Calculated properties

cubic zirconium nitride (ZrN) (Fm-3m, cubic), Pt impurity, chemical potentials bounded by the elemental phases or spontaneous vacancy formation, competing compounds not considered by r2SCAN (remark: this method missed its lab check) → Zr-rich equilibrium activation enthalpy of diffusion via V_N, with its most stable site as the zero of energy 3.39 eV, Q (V_N mechanism, equilibrium, N-rich, from the most stable site) 7.43 eV
cubic titanium nitride (TiN) (Fm-3m, cubic), Pd impurity, chemical potentials bounded by the elemental phases or spontaneous vacancy formation, competing compounds not considered by PBEsol on r2SCAN geometries (remark: the same calculation in r2SCAN missed its lab check) → Ti-rich equilibrium activation enthalpy of diffusion via V_N, with its most stable site as the zero of energy 3.52 eV, Q (V_N mechanism, equilibrium, N-rich, from the most stable site) 9.95 eV